Relaxed structures from a DFT study of the etch step (*Ge)(*GeH)2Ge• + HCl(g) → (*Ge)(*GeH)2GeCl + H(g) (the dangling bond taking Cl from HCl) on Ge(110), with one H on each top Ge atom

They can include metastable forms and reference structures, such as a clean host or a free molecule. Learned potentials proposed many of the starting structures, and made any amorphous part.

A slab (Ge60H23, net moment 1 μB), relaxed in r2SCAN+rVV10 with the first 24 atoms held:
83
Lattice="11.9997 0 0 0 11.3135 0 0 0 22.5" pbc="T T F"
H 2 0.518 6
H 6 0.518 6
H 10 0.518 6
H 0 3.724 6
H 4 3.724 6
H 8 3.724 6
H 2 6.175 6
H 6 6.175 6
H 10 6.175 6
H 0 9.381 6
H 4 9.381 6
H 8 9.381 6
Ge 2 1.414 7.253
Ge 6 1.414 7.253
Ge 10 1.414 7.253
Ge 0 2.828 7.253
Ge 4 2.828 7.253
Ge 8 2.828 7.253
Ge 2 7.071 7.253
Ge 6 7.071 7.253
Ge 10 7.071 7.253
Ge 0 8.485 7.253
Ge 4 8.485 7.253
Ge 8 8.485 7.253
Ge 2 0 9.234
Ge 9.999 0 9.234
Ge 0 4.244 9.233
Ge 4 4.245 9.233
Ge 8 4.244 9.233
Ge 1.999 5.657 9.234
Ge 6 5.656 9.235
Ge 10 5.657 9.235
Ge 0 9.901 9.233
Ge 3.999 9.9 9.232
Ge 8 9.9 9.233
Ge 5.999 11.311 9.233
Ge 1.999 1.414 11.226
Ge 6 1.418 11.225
Ge 10 1.414 11.227
Ge 0 2.831 11.226
Ge 3.999 2.83 11.228
Ge 8 2.83 11.228
Ge 2.001 7.072 11.225
Ge 6 7.071 11.226
Ge 9.999 7.073 11.225
Ge 0 8.489 11.227
Ge 4 8.488 11.225
Ge 7.999 8.488 11.226
Ge 2 0.002 13.22
Ge 5.999 0.004 13.237
Ge 9.999 0.002 13.221
Ge -0.001 4.247 13.218
Ge 4.001 4.246 13.218
Ge 7.999 4.245 13.219
Ge 1.997 5.662 13.222
Ge 6 5.657 13.223
Ge 10.002 5.662 13.222
Ge 0 9.903 13.22
Ge 4 9.902 13.218
Ge 7.999 9.903 13.218
Ge 1.998 1.434 15.191
Ge 6.001 1.414 15.226
Ge 10.002 1.434 15.191
Ge 0 2.819 15.188
Ge 4.006 2.806 15.201
Ge 7.995 2.807 15.203
Ge 1.999 7.091 15.194
Ge 6 7.09 15.193
Ge 10 7.092 15.194
Ge 0 8.475 15.193
Ge 4 8.474 15.189
Ge 7.999 8.475 15.19
H 1.987 0.537 16.443
H 10.016 0.537 16.443
H 0.001 3.716 16.441
H 3.988 3.719 16.443
H 8.012 3.719 16.445
H 1.998 6.194 16.447
H 6 6.193 16.446
H 10.001 6.194 16.446
H -0.001 9.373 16.445
H 4.004 9.379 16.437
H 7.995 9.379 16.438

A slab (ClGe60H24, net moment 1 μB), relaxed in r2SCAN+rVV10 with the first 24 atoms held:
85
Lattice="11.9997 0 0 0 11.3135 0 0 0 27.5" pbc="T T F"
H 2 0.518 6
H 6 0.518 6
H 10 0.518 6
H 0 3.724 6
H 4 3.724 6
H 8 3.724 6
H 2 6.175 6
H 6 6.175 6
H 10 6.175 6
H 0 9.381 6
H 4 9.381 6
H 8 9.381 6
Ge 2 1.414 7.253
Ge 6 1.414 7.253
Ge 10 1.414 7.253
Ge 0 2.828 7.253
Ge 4 2.828 7.253
Ge 8 2.828 7.253
Ge 2 7.071 7.253
Ge 6 7.071 7.253
Ge 10 7.071 7.253
Ge 0 8.485 7.253
Ge 4 8.485 7.253
Ge 8 8.485 7.253
Ge 2 0.001 9.234
Ge 10 0 9.234
Ge 0 4.244 9.234
Ge 4 4.244 9.232
Ge 8 4.245 9.231
Ge 2 5.657 9.235
Ge 5.999 5.657 9.235
Ge 10 5.658 9.235
Ge 0 9.901 9.233
Ge 3.999 9.9 9.233
Ge 8 9.9 9.233
Ge 6 11.311 9.234
Ge 1.999 1.413 11.228
Ge 5.999 1.418 11.227
Ge 10.001 1.413 11.227
Ge 0.001 2.831 11.226
Ge 3.999 2.829 11.226
Ge 8 2.828 11.223
Ge 2.002 7.073 11.226
Ge 5.999 7.073 11.225
Ge 9.998 7.075 11.225
Ge 0.001 8.489 11.226
Ge 4 8.491 11.228
Ge 7.998 8.49 11.228
Ge 2.001 0.002 13.223
Ge 5.999 0.012 13.247
Ge 0.001 4.247 13.218
Ge 4.001 4.243 13.215
Ge 7.999 4.255 13.203
Ge 1.998 5.662 13.223
Ge 5.996 5.66 13.223
Ge 10.005 5.665 13.222
Ge 0.002 9.9 13.221
Ge 4.003 9.903 13.223
Ge 7.995 9.904 13.222
Ge 10 11.311 13.219
Ge 1.999 1.435 15.192
Ge 5.988 1.419 15.245
Ge 10.009 1.43 15.188
Ge 0.002 2.821 15.19
Ge 3.997 2.819 15.208
Ge 7.997 2.795 15.17
Ge 2.001 7.089 15.198
Ge 6 7.086 15.197
Ge 9.999 7.091 15.196
Ge 0.001 8.473 15.194
Ge 4.001 8.472 15.194
Ge 7.998 8.473 15.193
H 1.985 0.538 16.444
H 10.006 0.54 16.445
H 3.963 3.743 16.437
H 8.053 3.737 16.404
H 11.996 3.716 16.443
H 1.998 6.19 16.448
H 6 6.184 16.447
H 10 6.191 16.446
H 0 9.372 16.445
H 4.006 9.375 16.442
H 7.994 9.375 16.441
H 6.88 3.699 17.776
Cl 6.107 3.708 18.808

A slab (ClGe60H24, net moment 1 μB), relaxed in r2SCAN+rVV10 with the first 24 atoms held:
85
Lattice="11.9997 0 0 0 11.3135 0 0 0 27.5" pbc="T T F"
H 2 0.518 6
H 6 0.518 6
H 10 0.518 6
H 0 3.724 6
H 4 3.724 6
H 8 3.724 6
H 2 6.175 6
H 6 6.175 6
H 10 6.175 6
H 0 9.381 6
H 4 9.381 6
H 8 9.381 6
Ge 2 1.414 7.253
Ge 6 1.414 7.253
Ge 10 1.414 7.253
Ge 0 2.828 7.253
Ge 4 2.828 7.253
Ge 8 2.828 7.253
Ge 2 7.071 7.253
Ge 6 7.071 7.253
Ge 10 7.071 7.253
Ge 0 8.485 7.253
Ge 4 8.485 7.253
Ge 8 8.485 7.253
Ge 2.001 0 9.234
Ge 10 0.001 9.234
Ge 0 4.244 9.233
Ge 4 4.245 9.233
Ge 8 4.244 9.234
Ge 2 5.657 9.234
Ge 6 5.656 9.235
Ge 10.001 5.657 9.234
Ge 0 9.901 9.233
Ge 4 9.9 9.233
Ge 8.001 9.9 9.233
Ge 6 11.31 9.232
Ge 2 1.414 11.227
Ge 6.001 1.419 11.223
Ge 10.001 1.415 11.226
Ge 0.001 2.832 11.226
Ge 4 2.83 11.228
Ge 8.001 2.83 11.229
Ge 2.001 7.073 11.225
Ge 6.001 7.07 11.227
Ge 9.999 7.072 11.226
Ge 0 8.489 11.227
Ge 4.001 8.487 11.226
Ge 8 8.489 11.226
Ge 2.001 0.003 13.221
Ge 6.001 0.004 13.233
Ge 10 0.004 13.22
Ge 0.001 4.248 13.217
Ge 4.002 4.248 13.216
Ge 8 4.241 13.223
Ge 1.998 5.664 13.222
Ge 6.003 5.657 13.225
Ge 10.002 5.66 13.222
Ge 0 9.904 13.219
Ge 4.002 9.903 13.218
Ge 8.001 9.903 13.218
Ge 1.997 1.435 15.19
Ge 5.995 1.42 15.216
Ge 10.004 1.43 15.193
Ge 4.002 2.811 15.201
Ge 7.996 2.802 15.21
Ge 11.998 2.819 15.187
Ge 2.003 7.093 15.194
Ge 6.003 7.092 15.193
Ge 10.001 7.091 15.192
Ge 0.001 8.474 15.191
Ge 4.004 8.477 15.191
Ge 8.003 8.477 15.191
H 1.986 0.539 16.444
H 10.028 0.527 16.44
H -0.001 3.715 16.44
H 3.986 3.722 16.443
H 2.001 6.196 16.447
H 6.003 6.197 16.447
H 10.003 6.196 16.446
H 0.002 9.372 16.444
H 4.008 9.381 16.439
H 8.002 9.381 16.439
H 8.012 3.715 16.451
Cl 7.349 0.55 18.472
H 8.118 0.151 19.416

A slab (ClGe60H24, net moment 1 μB), relaxed in r2SCAN+rVV10 with the first 24 atoms held:
85
Lattice="11.9997 0 0 0 11.3135 0 0 0 27.5" pbc="T T F"
H 2 0.518 6
H 6 0.518 6
H 10 0.518 6
H 0 3.724 6
H 4 3.724 6
H 8 3.724 6
H 2 6.175 6
H 6 6.175 6
H 10 6.175 6
H 0 9.381 6
H 4 9.381 6
H 8 9.381 6
Ge 2 1.414 7.253
Ge 6 1.414 7.253
Ge 10 1.414 7.253
Ge 0 2.828 7.253
Ge 4 2.828 7.253
Ge 8 2.828 7.253
Ge 2 7.071 7.253
Ge 6 7.071 7.253
Ge 10 7.071 7.253
Ge 0 8.485 7.253
Ge 4 8.485 7.253
Ge 8 8.485 7.253
Ge 2 0.001 9.235
Ge 10 0.001 9.235
Ge 0 4.243 9.233
Ge 4 4.244 9.233
Ge 8 4.244 9.233
Ge 1.999 5.657 9.234
Ge 6 5.656 9.235
Ge 10.001 5.657 9.234
Ge 0 9.901 9.233
Ge 3.999 9.9 9.233
Ge 8 9.9 9.233
Ge 6 11.31 9.231
Ge 1.999 1.415 11.227
Ge 6 1.419 11.221
Ge 10 1.415 11.227
Ge 0 2.832 11.227
Ge 3.999 2.83 11.228
Ge 8 2.83 11.228
Ge 2 7.072 11.225
Ge 6 7.071 11.226
Ge 10 7.072 11.225
Ge 0 8.49 11.227
Ge 4 8.487 11.226
Ge 8 8.487 11.226
Ge 2.001 0.003 13.222
Ge 6 0.003 13.229
Ge 9.999 0.003 13.222
Ge 0 4.247 13.22
Ge 4.001 4.245 13.22
Ge 7.999 4.245 13.22
Ge 1.998 5.662 13.222
Ge 6 5.657 13.224
Ge 10.002 5.662 13.222
Ge 0 9.904 13.22
Ge 4 9.903 13.217
Ge 7.999 9.903 13.217
Ge 2 1.434 15.194
Ge 6 1.415 15.212
Ge 10 1.435 15.193
Ge 0 2.818 15.19
Ge 4.007 2.808 15.205
Ge 7.993 2.808 15.205
Ge 2.001 7.093 15.194
Ge 6 7.091 15.193
Ge 9.999 7.093 15.194
Ge 0 8.476 15.192
Ge 4.001 8.477 15.19
Ge 7.999 8.477 15.19
H 1.988 0.537 16.445
H 10.012 0.537 16.445
H 0 3.715 16.443
H 3.994 3.719 16.446
H 8.006 3.719 16.447
H 1.999 6.196 16.447
H 6 6.196 16.447
H 10 6.196 16.447
H 0 9.373 16.445
H 4.006 9.381 16.438
H 7.994 9.381 16.438
Cl 5.958 1.456 18.738
H 5.965 1.706 19.995

A slab (Ge60H23, net moment 1 μB), relaxed in r2SCAN+rVV10 with the first 24 atoms held:
83
Lattice="11.9997 0 0 0 11.3135 0 0 0 27.5" pbc="T T F"
H 2 0.518 6
H 6 0.518 6
H 10 0.518 6
H 0 3.724 6
H 4 3.724 6
H 8 3.724 6
H 2 6.175 6
H 6 6.175 6
H 10 6.175 6
H 0 9.381 6
H 4 9.381 6
H 8 9.381 6
Ge 2 1.414 7.253
Ge 6 1.414 7.253
Ge 10 1.414 7.253
Ge 0 2.828 7.253
Ge 4 2.828 7.253
Ge 8 2.828 7.253
Ge 2 7.071 7.253
Ge 6 7.071 7.253
Ge 10 7.071 7.253
Ge 0 8.485 7.253
Ge 4 8.485 7.253
Ge 8 8.485 7.253
Ge 2 0 9.234
Ge 9.999 0 9.234
Ge 0 4.244 9.233
Ge 4 4.244 9.233
Ge 8 4.244 9.233
Ge 1.999 5.657 9.234
Ge 6 5.656 9.235
Ge 10 5.657 9.234
Ge 0 9.901 9.233
Ge 4 9.9 9.233
Ge 8 9.9 9.233
Ge 6 11.311 9.232
Ge 1.999 1.414 11.227
Ge 6 1.418 11.225
Ge 10.001 1.414 11.227
Ge 0 2.832 11.226
Ge 4 2.83 11.228
Ge 8 2.83 11.228
Ge 2.001 7.072 11.225
Ge 6 7.071 11.226
Ge 9.999 7.072 11.225
Ge 0 8.489 11.227
Ge 4 8.488 11.226
Ge 8 8.488 11.226
Ge 2.001 0.002 13.221
Ge 6 0.005 13.236
Ge 9.999 0.002 13.221
Ge 0 4.247 13.218
Ge 4.001 4.244 13.218
Ge 7.999 4.244 13.218
Ge 1.998 5.662 13.222
Ge 6 5.657 13.223
Ge 10.002 5.662 13.222
Ge 0 9.902 13.22
Ge 4.001 9.903 13.217
Ge 7.999 9.903 13.217
Ge 1.998 1.433 15.191
Ge 5.999 1.414 15.224
Ge 10.001 1.434 15.191
Ge 0 2.818 15.189
Ge 4.006 2.805 15.202
Ge 7.993 2.805 15.201
Ge 2 7.091 15.194
Ge 6 7.09 15.192
Ge 10 7.091 15.194
Ge 0 8.475 15.193
Ge 4.001 8.475 15.189
Ge 7.999 8.475 15.189
H 1.987 0.536 16.443
H 10.012 0.536 16.443
H 0 3.715 16.441
H 3.99 3.718 16.444
H 8.01 3.718 16.443
H 2 6.194 16.447
H 6 6.195 16.446
H 10 6.194 16.447
H 0 9.373 16.445
H 4.005 9.378 16.438
H 7.995 9.379 16.438

A slab (ClGe60H24, net moment 1 μB), relaxed in r2SCAN+rVV10 with the first 24 atoms held:
85
Lattice="11.9997 0 0 0 11.3135 0 0 0 27.5" pbc="T T F"
H 2 0.518 6
H 6 0.518 6
H 10 0.518 6
H 0 3.724 6
H 4 3.724 6
H 8 3.724 6
H 2 6.175 6
H 6 6.175 6
H 10 6.175 6
H 0 9.381 6
H 4 9.381 6
H 8 9.381 6
Ge 2 1.414 7.253
Ge 6 1.414 7.253
Ge 10 1.414 7.253
Ge 0 2.828 7.253
Ge 4 2.828 7.253
Ge 8 2.828 7.253
Ge 2 7.071 7.253
Ge 6 7.071 7.253
Ge 10 7.071 7.253
Ge 0 8.485 7.253
Ge 4 8.485 7.253
Ge 8 8.485 7.253
Ge 2 0.001 9.235
Ge 9.999 0.001 9.235
Ge 0 4.243 9.233
Ge 4 4.245 9.233
Ge 8 4.245 9.233
Ge 1.999 5.657 9.234
Ge 6 5.657 9.236
Ge 10.001 5.657 9.234
Ge 0 9.901 9.234
Ge 3.999 9.9 9.233
Ge 8.001 9.9 9.233
Ge 6 11.309 9.231
Ge 1.999 1.415 11.228
Ge 6 1.421 11.219
Ge 10.001 1.415 11.228
Ge 0 2.832 11.226
Ge 3.999 2.832 11.229
Ge 8.001 2.831 11.228
Ge 2 7.072 11.225
Ge 6 7.072 11.228
Ge 10 7.072 11.225
Ge 0 8.491 11.229
Ge 3.999 8.488 11.226
Ge 8 8.488 11.226
Ge 2.001 0.003 13.222
Ge 9.999 0.003 13.222
Ge 0 4.244 13.22
Ge 4.002 4.252 13.216
Ge 7.998 4.252 13.215
Ge 1.995 5.663 13.224
Ge 6 5.667 13.232
Ge 10.005 5.663 13.223
Ge 0 9.902 13.223
Ge 3.997 9.898 13.22
Ge 8.004 9.898 13.22
Ge 6 11.308 13.223
Ge 1.997 1.431 15.195
Ge 6 1.446 15.173
Ge 10.003 1.43 15.196
Ge -0.001 2.818 15.193
Ge 3.996 2.815 15.201
Ge 8.004 2.815 15.201
Ge 2 7.092 15.196
Ge 6 7.101 15.205
Ge 10 7.091 15.195
Ge 0 8.474 15.196
Ge 3.997 8.479 15.198
Ge 8.004 8.479 15.198
H 1.997 0.538 16.449
H 10.003 0.536 16.449
H -0.001 3.715 16.444
H 4 3.72 16.447
H 8 3.72 16.447
H 1.998 6.191 16.445
H 10.002 6.191 16.445
H 0 9.374 16.446
H 3.988 9.388 16.439
H 8.013 9.387 16.439
H 6 6.199 16.453
H 6.016 0.208 17.19
Cl 6.026 10.915 18.357

A slab (ClGe60H24, net moment 1 μB), relaxed in r2SCAN+rVV10 with the first 24 atoms held:
85
Lattice="11.9997 0 0 0 11.3135 0 0 0 27.5" pbc="T T F"
H 2 0.518 6
H 6 0.518 6
H 10 0.518 6
H 0 3.724 6
H 4 3.724 6
H 8 3.724 6
H 2 6.175 6
H 6 6.175 6
H 10 6.175 6
H 0 9.381 6
H 4 9.381 6
H 8 9.381 6
Ge 2 1.414 7.253
Ge 6 1.414 7.253
Ge 10 1.414 7.253
Ge 0 2.828 7.253
Ge 4 2.828 7.253
Ge 8 2.828 7.253
Ge 2 7.071 7.253
Ge 6 7.071 7.253
Ge 10 7.071 7.253
Ge 0 8.485 7.253
Ge 4 8.485 7.253
Ge 8 8.485 7.253
Ge 2 0.001 9.235
Ge 10 0.001 9.234
Ge 0 4.244 9.233
Ge 4 4.245 9.232
Ge 8 4.246 9.231
Ge 2 5.658 9.235
Ge 6 5.658 9.235
Ge 10 5.658 9.235
Ge 0 9.901 9.232
Ge 4 9.901 9.233
Ge 8 9.901 9.233
Ge 6 11.311 9.234
Ge 1.999 1.414 11.228
Ge 5.999 1.419 11.227
Ge 10.002 1.415 11.227
Ge 0.001 2.833 11.227
Ge 3.999 2.831 11.227
Ge 8 2.829 11.223
Ge 2.002 7.074 11.226
Ge 5.999 7.074 11.226
Ge 9.999 7.076 11.225
Ge 0.001 8.491 11.227
Ge 4 8.492 11.228
Ge 7.998 8.492 11.228
Ge 2.001 0.004 13.224
Ge 5.999 0.011 13.245
Ge 10 0 13.22
Ge 0.001 4.249 13.218
Ge 4 4.245 13.215
Ge 7.999 4.256 13.204
Ge 1.998 5.665 13.223
Ge 5.996 5.662 13.223
Ge 10.005 5.667 13.223
Ge 0.002 9.902 13.222
Ge 4.001 9.904 13.223
Ge 7.996 9.905 13.223
Ge 1.998 1.436 15.194
Ge 5.988 1.424 15.237
Ge 10.01 1.431 15.19
Ge 0.002 2.824 15.191
Ge 3.996 2.821 15.207
Ge 7.998 2.797 15.171
Ge 2 7.091 15.198
Ge 5.999 7.088 15.197
Ge 9.999 7.093 15.197
Ge 0.001 8.475 15.196
Ge 4 8.474 15.195
Ge 7.998 8.475 15.194
H 1.986 0.542 16.447
H 10.005 0.542 16.447
H 3.97 3.741 16.439
H 8.046 3.735 16.407
H 11.995 3.719 16.444
H 1.998 6.192 16.448
H 5.999 6.187 16.447
H 10 6.193 16.447
H 0 9.375 16.446
H 4.005 9.379 16.442
H 7.994 9.378 16.442
H 6.852 3.718 17.775
Cl 6.093 3.771 18.816

A slab (ClGe60H24, net moment 1 μB), relaxed in r2SCAN+rVV10 with the first 24 atoms held:
85
Lattice="11.9997 0 0 0 11.3135 0 0 0 27.5" pbc="T T F"
H 2 0.518 6
H 6 0.518 6
H 10 0.518 6
H 0 3.724 6
H 4 3.724 6
H 8 3.724 6
H 2 6.175 6
H 6 6.175 6
H 10 6.175 6
H 0 9.381 6
H 4 9.381 6
H 8 9.381 6
Ge 2 1.414 7.253
Ge 6 1.414 7.253
Ge 10 1.414 7.253
Ge 0 2.828 7.253
Ge 4 2.828 7.253
Ge 8 2.828 7.253
Ge 2 7.071 7.253
Ge 6 7.071 7.253
Ge 10 7.071 7.253
Ge 0 8.485 7.253
Ge 4 8.485 7.253
Ge 8 8.485 7.253
Ge 2 0.001 9.234
Ge 10 0.001 9.235
Ge 0 4.243 9.233
Ge 4 4.245 9.233
Ge 8 4.245 9.232
Ge 1.999 5.657 9.235
Ge 6 5.657 9.235
Ge 10.001 5.657 9.234
Ge 0 9.901 9.234
Ge 3.999 9.899 9.233
Ge 8.001 9.9 9.233
Ge 6 11.309 9.23
Ge 1.999 1.414 11.227
Ge 6.001 1.42 11.219
Ge 10.002 1.414 11.228
Ge 0.001 2.832 11.227
Ge 3.999 2.83 11.228
Ge 8.002 2.831 11.228
Ge 2 7.072 11.227
Ge 6 7.072 11.227
Ge 10 7.073 11.225
Ge 0 8.491 11.229
Ge 4 8.487 11.226
Ge 8.001 8.488 11.225
Ge 2 0.003 13.221
Ge 10 0.004 13.223
Ge 0.001 4.245 13.221
Ge 4.002 4.251 13.215
Ge 8.001 4.251 13.214
Ge 1.997 5.665 13.226
Ge 6.002 5.662 13.227
Ge 10.006 5.664 13.223
Ge 0 9.902 13.223
Ge 3.998 9.899 13.22
Ge 8.005 9.897 13.22
Ge 6.001 11.307 13.221
Ge 1.994 1.431 15.194
Ge 5.997 1.446 15.17
Ge 10 1.429 15.199
Ge 3.993 2.814 15.2
Ge 8.003 2.815 15.199
Ge 11.996 2.817 15.193
Ge 2.003 7.095 15.199
Ge 6.005 7.094 15.199
Ge 10.002 7.091 15.196
Ge 0.001 8.475 15.197
Ge 4.005 8.477 15.197
Ge 8.005 8.476 15.197
H 1.993 0.537 16.447
H 0 3.715 16.444
H 4 3.719 16.446
H 7.995 3.718 16.446
H 2.002 6.194 16.449
H 6.002 6.193 16.447
H 10.004 6.189 16.445
H -0.001 9.376 16.447
H 4.01 9.388 16.439
H 8.005 9.383 16.439
H 9.999 0.535 16.451
H 6.468 0.481 17.265
Cl 6.895 0.119 18.456
